[LAK on r2SCAN geometries] low-density non-crystalline InGaZnO4 (mass density 5.24 g/cm³), O atom (bonded to 1 In, 1 Ga and 1 Zn at 1.87 to 2.10 Å), defect-free, melt-quenched sample 1 (remark: such values missed their lab check; a learned potential made the glass): nuclear quadrupole coupling constant C_Q of ¹⁷O = 4.49 MHz